Calculated properties

According to DFT-r2SCAN, Cu3AsO4 (space group I-42m) has an imaginary dielectric function ε2 (interband only) at 0.5 eV of 9.0, an imaginary dielectric function ε2 (interband only) at 0.75 eV of 9.8, an imaginary dielectric function ε2 (interband only) at 1 eV of 6.1, an imaginary dielectric function ε2 (interband only) at 1.25 eV of 4.9, an imaginary dielectric function ε2 (interband only) at 1.5 eV of 4.0 and an imaginary dielectric function ε2 (interband only) at 2 eV of 3.4.

At the DFT-r2SCAN level, francium americium fluoride (FrAm2F8) (space group C2/m) shows a zz component of the Fr electric-field-gradient tensor in its principal axis system of 4.69 ×10²¹ V/m² and an asymmetry parameter η of the Fr EFG tensor of 0.35.